wurtzite ZnO with Be on 8.33% of the cation sites, stress-free, one quasi-random Zn44Be4O48 cell by DFT (r2SCAN) (remark: not checked against measurements) -> longitudinal acoustic velocity along c (open circuit) 6.66 km/s
bare RuAl(110), surface Ru atom (bonded to H, 6 Al and 4 Ru, and to Si of the adsorbate; 0.1 Å above the adsorbate-free surface's top heavy atom) beside reacted SiH2 (split into SiH (on Ru) and H (on Ru)), coverage 1.00 per nm² by PBEsol ΔSCF on r2SCAN+rVV10 geometries (remark: its lab check passed, but had no case like this; other products may be lower) -> Ru 3d5/2 chemical shift referenced to the substrate's own Ru 3d5/2 line 0.33 eV
amorphous indium gallium zinc oxide with an atomic ratio of In:Ga:Zn = 1:1:2, In atom (bonded to 6 O; 2.99 Å from the defect) at interstitial H (charge -1; as a hydroxyl; nearest metals Zn at 2.3 Å, Zn at 2.3 Å, Ga at 2.5 Å, Ga at 2.8 Å and In at 3.0 Å) by DFT (r2SCAN) (remark: not checked against measurements; a learned potential made the glass; metals trap two of the electrons, and in HSE06 such forms are almost never as stable as charge +1; without the cell's charged background, about 0.2 eV higher per unit of positive charge; with the core hole its sign may differ) -> In 1s BE shift (initial state only) vs. mean In BE of the defect-free film 0.03 eV, initial-state ΔBE(In 1s) vs. the same atom without the defect -0.02 eV
InGaZnO₄ (R3m) doped with zirconium to 4.9×10²⁰ atoms/cm³ (4% of the gallium sites), crystal with Ga and Zn in separate layers, periodic array of neutral dopants, at the undoped r2SCAN lattice, no spin-orbit coupling by DFT (r2SCAN) (remark: the same calculation in HSE06 missed its lab check) -> Fermi level relative to the valence band maximum 2.556 eV, absorption-edge blueshift 0.814 eV, optical (conductivity) effective mass of electrons 0.360 m_e, ħω_p 1.37 eV
amorphous Ta₂O₅ surface with an OH density of 4.7 nm⁻², reaction Ru(tmm)(CO)3 → Ru(tmm)(CO)2* + CO (Ru(tmm)(CO)3 = tricarbonyl(trimethylenemethane)ruthenium) at a full inhibitor layer of bis(dimethylamino)dimethylsilane (bound by SiMe2(NMe2)2 + H* → SiC4H12N* + C2H7N; 3.1 per nm²), 1.27 nm² cell, gas at 10 Pa by transition-state theory on optB88-vdW//r2SCAN+rVV10 (remark: not checked against measurements; from a constrained structure, not a true saddle; one patch of a glass that a learned potential made; the slab has a lower form; with estimated vibrations) -> common logarithm of the forward reaction rate coefficient (per second, from the adsorbed state) at 250 °C -29.2
TaPd₂ intermetallic [Immm] by TASK (remark: not checked against measurements) -> spin-summed Fermi surface area 31.6 Å⁻², average carrier speed at the Fermi level 6.44 ×10⁵ m/s, density of states at the Fermi level 0.532 states/(eV atom)
α-cristobalite SiO₂ (101) with silanol number α_OH = 4.9 nm⁻² (single silanols), In atom (in C2H6In; bonded to 2 C, and to 2 O of the surface) of the adsorbed product of the step O-H* + InMe3 → O-InMe2* + CH4, coverage 0.61 per nm² by r2SCAN ΔSCF on r2SCAN+rVV10 geometries (remark: not checked against measurements; the product may have lower forms) -> BE(In 3d5/2) − BE(In 3d5/2, In bonded to 3 C in gaseous InMe3) -0.03 eV, initial-state part of the In 3d5/2 shift (relative to In bonded to 3 C in gaseous InMe3) 0.57 eV, final-state (screening) part of the In 3d5/2 shift (relative to In bonded to 3 C in gaseous InMe3) -0.60 eV
cyclo[CH2CH2CH2CH2CH2CH2] adsorbed on Mo(321) by r2SCAN+rVV10//rev-vdW-DF2 (remark: the same calculation in rev-vdW-DF2 missed its lab check) -> adsorption energy, with more negative values meaning stronger binding -0.85 eV, ΔE_form (ref. CH₄(g) and H₂(g)) 3.49 eV
an isolated pair of neutral Ti and Ge atoms, lowest electronic state found, positive if the Ge end is positive by scalar-relativistic r2SCAN -> dipole moment at a separation of 2 Å -3.14 D, dipole moment at a separation of 2.2 Å -3.09 D
zinc- and titanium-codoped wurtzite Al₀.₆₇Sc₀.₃₃N, with 2.08% and 2.08% of cation sites occupied, respectively, stress-free, one quasi-random Al30Sc16TiZnN48 cell by hybrid DFT (HSE06) (remark: the same calculation in r2SCAN+rVV10 missed its lab check) -> electromechanical coupling coefficient k_t² 22.9 %
gaseous HfCpBr3, name: tribromo(cyclopentadienyl)hafnium by ωB97X-D3(BJ) -> q_Hirshfeld(Hf) 0.49 e, Hirshfeld charge of the cyclopentadienyl ligand 0.08 e, Hirshfeld charge per Br atom -0.19 e
gaseous In(acac)3⁺, doublet, cation of: tris(acetylacetonato)indium by ωB97X-D3(BJ) -> q_Hirshfeld(In) 0.70 e, least positive Hirshfeld charge on one acetylacetonato ligand -0.10 e, most positive Hirshfeld charge on one acetylacetonato ligand 0.49 e, Hirshfeld spin population ρ_spin(In) 0.01, lowest Hirshfeld spin population on one acetylacetonato ligand 0.00, highest Hirshfeld spin population on one acetylacetonato ligand 0.98
a-GaZnO (Ga:Zn = 1:5), O atom (bonded to 4 Zn at 1.91 to 2.10 Å), defect-free, quenched sample 1 by r2SCAN with semicore states (remark: such values missed their lab check; a learned potential made the glass) -> oxygen-17 quadrupolar coupling C_Q 2.80 MHz
amorphous GaF3, reaction Ga* + 3 F* + 2 CH4(g) → Ga vacancy + GaF(CH3)2(g) + 2 HF(g) at a top Ga atom (originally bonded to 5 F), 1.39 nm² cell by r2SCAN+rVV10 (remark: this method missed its lab check on which materials etch; one site of one small amorphous model) -> total reaction energy per atom removed 4.73 eV
amorphous Si₃N₄ film surface with NH₂ and NH site densities of 4.3 and 4.3 nm⁻², respectively, full inhibitor layer of iodoethane (bound by EtI + H* → C2H5* + HI), 1.16 nm² cell, 5.2 molecules per nm² by r2SCAN+rVV10 (remark: one patch of a glass that a learned potential made; the full layer is unfavourable at 200 °C and 100 Pa; the slab has a lower form; this layer may not form) -> largest gap diameter with the least tightly bound molecule missing 3.1 Å, fraction of the surface shadowed by the molecules' van der Waals spheres 0.79, maximum pinhole diameter 2.7 Å, average layer height above the surface, taken at the molecules' uppermost atoms 2.8 Å
gas-phase reaction BH3(NCMe) → BH3 + MeCN, NCMe: acetonitrile by ωB97M-V//PBE0-D3(BJ) (remark: this method missed its lab check) -> bond dissociation energy at 298 K (as an enthalpy) 83.8 kJ/mol, reaction Gibbs free energy at 298 K and 1 bar 44 kJ/mol, reaction Gibbs free energy at 500 K and 1 bar 16 kJ/mol, reaction Gibbs free energy at 700 K and 1 bar -12 kJ/mol
a single Pd adatom at an A step (with a square microfacet) of Pd(111) by transition-state theory on PBEsol (remark: the same calculation in r2SCAN+rVV10 missed its lab check on barriers; the prefactor is assumed, and may be tenfold off) -> exchange rate per path for step descent at 25 °C 25000 s⁻¹, exchange rate per path for step descent at 100 °C 950000 s⁻¹, exchange rate per path for step descent at 250 °C 6.1e+07 s⁻¹, exchange rate per path for step descent at 400 °C 6.1e+08 s⁻¹
amorphous Al₂O₃ surface with an OH density of 7.2 nm⁻², reaction Mo(CO)6 → Mo(CO)5* + CO at a full inhibitor layer of acetylacetone (enol) (bound by Hacac + OH* → C5H7O2* + H2O; 3.6 per nm²), 1.11 nm² cell by optB88-vdW//r2SCAN+rVV10 (remark: not checked against measurements; a surface atom is drawn up, over an unknown barrier; an unconfirmed saddle; one patch of a glass that a learned potential made; the slab has a lower form) -> E_TS − E(separated reactants) 1.18 eV, barrier height measured from the adsorbed state 1.85 eV
the reaction CCOH* → CCO* + H* on Cu(111) by RPBE//rev-vdW-DF2 (remark: not checked against measurements) -> ΔE_rxn (species adsorbed separately) -1.13 eV
interstitial H in amorphous In-Sn oxide (In:Sn = 9:1), 153-atom sample no. 5 by hybrid DFT (HSE06) (remark: a learned potential made the glass; not checked against measurements; the RPA puts such levels lower in energy) -> +1/-1 charge-state transition level measured downward from the CBM (each charge at its preferred site, non-hydride configurations excluded at -1) -1.54 eV, CTL (+1/-1) depth from the CBM, most stable site at each charge -1.23 eV
a-InZnO (In:Zn = 1:1), Zn atom (bonded to 4 O; 3.38 Å from the defect) at an O vacancy (charge +2; the missing O was bonded to 1 In and 3 Zn; nearest metals Zn at 2.0 Å, Zn at 2.2 Å, Zn at 2.5 Å, In at 2.6 Å and Zn at 3.4 Å) by HSE06 on r2SCAN geometries (remark: such values missed their lab check; a learned potential made the glass) -> zinc-67 quadrupolar coupling C_Q -29.1 MHz
the gas-phase dissociative electron attachment e⁻ + PdS → Pd⁻ + S by PBE0-D3(BJ)//ωB97X-D3(BJ) (remark: not checked against measurements) -> thermodynamic threshold (T = 0 K) 2.18 eV
the gas-phase ion-pair formation e⁻ + InMe3(PH3) → InMe2(PH3)⁺ + CH3⁻ + e⁻ by B2GP-PLYP-D3(BJ)//ωB97X-D3(BJ) (remark: not checked against measurements) -> thermodynamic threshold (T = 0 K) 7.96 eV
amorphous indium gallium zinc oxide with an atomic ratio of In:Ga:Zn = 1:3:6, O atom (bonded to 1 In and 3 Zn; 3.90 Å from the defect) at interstitial H (charge -1; as a hydroxyl; nearest metals Ga at 2.4 Å, Zn at 2.6 Å, In at 2.7 Å, In at 2.7 Å and Zn at 3.0 Å) by HSE06 on r2SCAN geometries (remark: such values missed their lab check; a learned potential made the glass; metals trap two of the electrons, and in HSE06 such forms are almost never as stable as charge +1) -> oxygen-17 quadrupolar coupling C_Q 1.39 MHz
w-GaN:In with In at 16.7% of cation sites, (0001) film at 0% biaxial strain, one quasi-random Ga40In8N48 cell by DFT (PBEsol) (remark: the same calculation in HSE06 missed its lab check) -> calculated bandgap (counting any defect levels) 1.34 eV
gas-phase reaction MoPhF5 → MoF5 + Ph by a collision-limit estimate on r2SCAN-D4//PBE0-D3(BJ) (remark: not checked against measurements) -> common logarithm of an upper bound on the high-pressure-limit rate constant in s⁻¹ at 200 °C 1.9, common logarithm of an upper bound on the high-pressure-limit rate constant in s⁻¹ at 300 °C 5.0, common logarithm of an upper bound on the high-pressure-limit rate constant in s⁻¹ at 400 °C 7.2
lithium calcium tantalum oxide (Li₂Ca₂Ta₃O₁₀) [I4/mmm], r2SCAN structure by DFT (PBEsol) -> resistivity–mean free path product for transport along a, constant-λ approximation 28.7 ×10⁻¹⁶ Ω m², resistivity–mean free path product for transport along c, constant-λ approximation 625 ×10⁻¹⁶ Ω m², ratio λ/⟨σ⟩ of mean free path to direction-averaged conductivity (constant λ) 42.1 ×10⁻¹⁶ Ω m²
atomic F adsorbed on fluorinated anatase TiO2(101), with 5.2 terminal F and 5.2 bridging F per nm², coverage 0.86 per nm² by HSE06-D3//r2SCAN+rVV10 (remark: not checked against measurements) -> E_ad (negative values indicate attraction to the surface) -0.30 eV, adsorption energy relative to ½ F₂ 0.47 eV
SiH₄ on pristine cubic (bixbyite) Y₂O₃(111), coverage 0.52 per nm², intact by r2SCAN+rVV10 -> shortest bond from adsorbate H to surface Y 2.30 Å, shortest bond from adsorbate Si to surface O 1.80 Å, maximum adsorption-induced Si–H bond length change 0.102 Å
diamond cubic silicon, As-C pair (As_Si–C_Si), in its lowest form at each charge by hybrid DFT (HSE06) (remark: the pair may not be bound) -> P_min (q = 0), lowest principal value of the elastic dipole tensor P_ij (P > 0 for expansion) -15.1 eV, second-largest principal component of the elastic dipole tensor for charge state 0 (positive if the defect expands the lattice) -15.1 eV, highest principal component of the elastic dipole tensor, P_max (charge state 0, positive for expansion of the host) 0.5 eV
an isolated pair of neutral Be and Ga atoms, lowest electronic state found, head-on collision, by centre-of-mass energy by scalar-relativistic CCSD(T) (remark: not checked against measurements) -> r_min at 1000 eV 0.3023 Å, r_min at 3000 eV 0.1834 Å
gas-phase reaction SeH(iPr) → SeH + iPr by ωB97M(2)//PBE0-D3(BJ) -> bond dissociation energy at 298 K (as an enthalpy) 263.2 kJ/mol